Calculated properties

Task: estimate the SevenNet-0 (machine-learned potential) result for BaSr2Ti3O9 in P-3m1.
Answer: mean atomic volume 12.6 Å³ per atom

Task: estimate the EAM (force field) result for Fe2Au6Ag in C2/m.
Answer: mean atomic volume 15.7 Å³ per atom